With r²SCAN+rVV10 with HSE06 band edges, we obtain for a S substitutional on F in C32H28F6N8O4Zn in No. 2 (site 2i at 0.5 1.0 0.66) a unpaired electrons (charge +1) of 0.00, a unpaired electrons (charge 0) of 1 and a unpaired electrons (charge -1) of 0.00.
With r²SCAN with HSE06 band edges, we obtain for a Mg substitutional on In in In3O4P in No. 173 a unpaired electrons (charge +1) of 0.00, a unpaired electrons (charge 0) of 1 and a unpaired electrons (charge -1) of 0.00.
With r²SCAN with HSE06 band edges, we obtain for a Bi vacancy in half-Heusler BiPdY a unpaired electrons (charge +1) of 0.00 and a unpaired electrons (charge 0) of 1.
Calculations on an O vacancy in rhombohedral FOSm with r²SCAN with HSE06 band edges (remark: further charges may be stable) yield a unpaired electrons (charge +2) of 0.00, a unpaired electrons (charge +1) of 1, a unpaired electrons (charge 0) of 0.00 and a unpaired electrons (charge -1) of 1.
Calculations on an O vacancy in double perovskite Ba2DyNbO6 with r²SCAN with HSE06 band edges (remark: further charges may be stable; The perfect crystal gains by a distortion that a defect or a carrier set off in another calculation, so it is probably unstable at 0 K, and these numbers are for the undistorted form) yield a unpaired electrons (charge +2) of 0.00, a unpaired electrons (charge +1) of 1 and a unpaired electrons (charge 0) of 0.00.
With r²SCAN with HSE06 band edges, we obtain for Li on Mg's site in Mg3ZnO4 in Cmmm (site 2a at 0 0 0) (remark: further charges may be stable) a unpaired electrons (charge 0) of 1 and a unpaired electrons (charge -1) of 0.00.
With r²SCAN with HSE06 band edges, we obtain for substitutional Mg in c-Si (remark: further charges may be stable) a unpaired electrons (charge 0) of 2, a unpaired electrons (charge -1) of 1 and a unpaired electrons (charge -2) of 0.00.
With r²SCAN with HSE06 band edges, we obtain for a Cd vacancy in ordered Cd0.2Zn0.8Se0.8S0.2 in No. 44 (remark: further charges may be stable) a unpaired electrons (charge +2) of 0.00, a unpaired electrons (charge -1) of 1 and a unpaired electrons (charge -2) of 0.00.
Calculations on interstitial Mo in majindeite (Mg2Mo3O8) with r²SCAN with HSE06 band edges yield a unpaired electrons (charge +2) of 0.00 and a unpaired electrons (charge +1) of 1.
Calculations on an O vacancy in AlO4Ta in No. 109 (site 8b at 0 0.2 0.25) with r²SCAN with HSE06 band edges (remark: further charges may be stable) yield a unpaired electrons (charge +2) of 0.00, a unpaired electrons (charge +1) of 1 and a unpaired electrons (charge 0) of 0.00.
With r²SCAN with HSE06 band edges, we obtain for a Cl substitutional on O in O4SrY2 in No. 227 (remark: further charges may be stable) a unpaired electrons (charge +1) of 0.00 and a unpaired electrons (charge 0) of 1.
With r²SCAN with HSE06 band edges, we obtain for a Ti vacancy in Mg2O8Ti3 in No. 186 a unpaired electrons (charge +2) of 0.00, a unpaired electrons (charge 0) of 2, a unpaired electrons (charge -1) of 1, a unpaired electrons (charge -2) of 0.00, a unpaired electrons (charge -3) of 1 and a unpaired electrons (charge -4) of 0.00.
With r²SCAN with HSE06 band edges, we obtain for an In vacancy in AgInO8W2 in No. 13 a unpaired electrons (charge -2) of 1 and a unpaired electrons (charge -3) of 0.00.
With r²SCAN with HSE06 band edges, we obtain for a F substitutional on Se in BeMgSe2 in No. 122 a unpaired electrons (charge +1) of 0.00, a unpaired electrons (charge 0) of 1 and a unpaired electrons (charge -1) of 0.00.
Calculations on Zn on Te's site in Mg3ZnTe4 in P-43m with r²SCAN+rVV10 with HSE06 band edges (remark: further charges may be stable) yield a unpaired electrons (charge +2) of 0.00, a unpaired electrons (charge +1) of 1, a unpaired electrons (charge 0) of 0.00 and a unpaired electrons (charge -1) of 1.
With r²SCAN+rVV10 with HSE06 band edges, we obtain for C on O's site in Te4O9 in R-3 (site 18f at 0.03 0.77 0.55) (remark: further charges may be stable) a unpaired electrons (charge +4) of 0.00, a unpaired electrons (charge +3) of 1, a unpaired electrons (charge +2) of 0.00, a unpaired electrons (charge +1) of 1 and a unpaired electrons (charge 0) of 0.00.
With r²SCAN+rVV10 with HSE06 band edges, we obtain for a Br-on-N antisite in BrNTh in No. 129 (remark: further charges may be stable) a unpaired electrons (charge +2) of 0.00 and a unpaired electrons (charge +1) of 1.
With r²SCAN with HSE06 band edges, we obtain for Mg vacancy in Mg6Se5S in C2/m (site 8j at 0.24 0.34 0.75) a unpaired electrons (charge +2) of 0.00, a unpaired electrons (charge -1) of 1 and a unpaired electrons (charge -2) of 0.00.
Calculations on interstitial Al in Al2MgSe4 in No. 166 with r²SCAN+rVV10 with HSE06 band edges (remark: further charges may be stable) yield a unpaired electrons (charge +3) of 0.00, a unpaired electrons (charge +2) of 1 and a unpaired electrons (charge +1) of 0.00.
With r²SCAN+rVV10 with HSE06 band edges, we obtain for an I substitutional on Te in Cs2Te2 in No. 55 a unpaired electrons (charge +1) of 0.00, a unpaired electrons (charge 0) of 1 and a unpaired electrons (charge -1) of 0.00.
With r²SCAN+rVV10 with HSE06 band edges, we obtain for an O substitutional on Sb in CdInSbTe in No. 160 a unpaired electrons (charge +1) of 0.00, a unpaired electrons (charge 0) of 1 and a unpaired electrons (charge -1) of 0.00.
With r²SCAN+rVV10 with HSE06 band edges, we obtain for a N substitutional on Se in ordered Mg0.5Zn0.5Se in No. 8 (site 2a at 0.44 0 0.8) (remark: further charges may be stable) a unpaired electrons (charge 0) of 1 and a unpaired electrons (charge -1) of 0.00.
Calculations on a Ti substitutional on Al in Al2Ca4O11Si2 in No. 5 with r²SCAN with HSE06 band edges yield a unpaired electrons (charge +1) of 0.00, a unpaired electrons (charge 0) of 1, a unpaired electrons (charge -1) of 2, a unpaired electrons (charge -2) of 1 and a unpaired electrons (charge -3) of 2.
Calculations on Cu on Li's site in Li4SeO5 in C2/c (site 8f at 0.11 0.17 0.44) with r²SCAN with HSE06 band edges (remark: further charges may be stable) yield a unpaired electrons (charge +2) of 0.00, a unpaired electrons (charge +1) of 1, a unpaired electrons (charge 0) of 0.00 and a unpaired electrons (charge -2) of 0.00.
With r²SCAN with HSE06 band edges, we obtain for interstitial Sb in Ga2SbP in I-42d a unpaired electrons (charge +1) of 0.00, a unpaired electrons (charge 0) of 1 and a unpaired electrons (charge -1) of 0.00.
With r²SCAN+rVV10 with HSE06 band edges, we obtain for interstitial Mg in ordered MgBr0.5Cl1.5 in No. 166 (remark: further charges may be stable) a unpaired electrons (charge +2) of 0.00, a unpaired electrons (charge +1) of 1 and a unpaired electrons (charge 0) of 0.00.
With r²SCAN+rVV10 with HSE06 band edges, we obtain for a Si vacancy in Al2SiTe in No. 122 (remark: further charges may be stable) a unpaired electrons (charge +2) of 0.00, a unpaired electrons (charge 0) of 0.00, a unpaired electrons (charge -1) of 1 and a unpaired electrons (charge -2) of 0.00.
Calculations on a Sb substitutional on Ge in Cu2GeHgS3Se in No. 8 with r²SCAN with HSE06 band edges yield a unpaired electrons (charge +1) of 0.00 and a unpaired electrons (charge 0) of 1.
Calculations on a F substitutional on S in S3Sb2 in No. 2 (site 2i at 0.06 0.09 0.38) with r²SCAN+rVV10 with HSE06 band edges yield a unpaired electrons (charge +1) of 0.00, a unpaired electrons (charge 0) of 1 and a unpaired electrons (charge -1) of 0.00.
With r²SCAN with HSE06 band edges, we obtain for a Li substitutional on Zn in F6TiZn in No. 148 (remark: further charges may be stable) a unpaired electrons (charge 0) of 1 and a unpaired electrons (charge -1) of 0.00.
With r²SCAN with HSE06 band edges, we obtain for Li on Mg's site in Mg2SnSiP4 in I-4 (site 2c at 0 0.5 0.25) (remark: further charges may be stable) a unpaired electrons (charge 0) of 1 and a unpaired electrons (charge -1) of 0.00.
With r²SCAN with HSE06 band edges, we obtain for an O vacancy in CaO5Se2 in No. 61 (site 8c at 0.24 0.13 0.77) (remark: further charges may be stable) a unpaired electrons (charge +2) of 0.00, a unpaired electrons (charge +1) of 1 and a unpaired electrons (charge 0) of 0.00.